{"formula": "NbRhGe", "sg": "F4̄3m, no. 216", "xc": "GGA-PBEsol", "calculated VBM–CBM gap [eV]": 0.65}
{"formula": "Sn2GeSe6", "sg": "R-3", "xc": "HSE06+D3(BJ)", "volume [Å3/atom]": 23.6}
{"formula": "K3AuSe2", "sg": "R-3c", "xc": "ωB97X", "calculated lowest direct band-gap energy E_dir [eV]": 7.438}
{"formula": "HfNbN₂", "sg": "P6̄m2, no. 187", "case": "(1,1) superlattice", "xc": "PBEsol+DMFT", "highest long-lived on-site d-electron moment in the paramagnetic (PM) phase [Bohr magnetons]": 0.000, "largest instantaneous d-shell magnetic moment [Bohr magnetons]": 1.575, "mass enhancement m*/m": 1.021}
{"formula": "CsLi₂Br₃", "sg": "P4̄m2, no. 115", "xc": "HISS+SOC", "volume [Å3/atom]": 29.8}
{"formula": "Au₃VS₃Se", "sg": "R3m, no. 160", "xc": "vdW-DF3-opt1", "hole conductivity effective mass (directional harmonic mean) [m_0]": 0.560}
{"formula": "BeZn₅SSe₅", "sg": "Pm, no. 6", "case": "1 GPa", "xc": "r²SCAN", "remark": "without LO-TO splitting", "top zone-centre optical mode [1/cm]": 482}
{"formula": "SrGe₂Te₃", "sg": "P3̄m1, no. 164", "xc": "HSE", "calculated VBM–CBM gap [eV]": 1.57}
{"formula": "TaSnSi2CGe3", "sg": "Cm", "xc": "DFT-LDA", "remark": "doubtful: it includes the strain energy of another functional's geometry", "ΔEf [eV/atom]": 0.42}
{"formula": "HfRh2Zn", "sg": "Pmmm", "xc": "GGA-PBEsol", "lowest optical phonon frequency at Γ (imaginary shown as negative) [1/cm]": 122.4}
{"formula": "TiVPd₂Si₄", "sg": "P4/mmm, no. 123", "xc": "PET-MAD-S 1.6 (machine-learned potential)", "lowest optical phonon frequency at Γ (imaginary shown as negative) [1/cm]": 92.78}
{"formula": "Mg₄CuAg₃Sb₄", "sg": "P4̄3m, no. 215", "xc": "HSE", "remark": "doubtful: it includes the strain energy of another functional's geometry", "ΔEf [eV/atom]": -0.30}